DFT results

MoN (Pnma), P trapped at a vacancy of Mo, P next to 3 N | r2SCAN | minimum P-N distance: 1.74 Å | P offset from the closest perfect-lattice Mo position (a vacancy): 0.53 Å
a single Ir adatom on Pt(111) under 3% of biaxial tension | PBEsol (remark: functionals disagree on its spin) | energy change upon incorporation by exchange with a surface atom: -0.595 eV
SiBr4 + CH3SH → SiBr3SCH3 + HBr TS (protolysis, gas phase), singlet path | ωB97X-D3(BJ) | imaginary-mode wavenumber (magnitude): 373 cm^-1 | net Hirshfeld charge on the first reactant moiety: -0.32 e
amorphous phase of As2Se3, one CO molecule, at one cell's bottleneck, centred 2.27 Å from the nearest atom of the undisturbed glass, closest contact C to As 2.84 Å | r²SCAN+rVV10 (remark: a learned potential made the glass; one of the path's saddles is unconfirmed, so the barrier may be too low; a lower path may be missing) | site-to-site jump distance across the barrier: 3.3 Å | maximum net displacement of a glass atom in the jump over the barrier: 0.8 Å | ΔE‡ for that one hop from the shallower to the deeper site (coarser settings): 0.05 eV | diffusion barrier of that individual hop from its more stable site, with coarser settings: 0.16 eV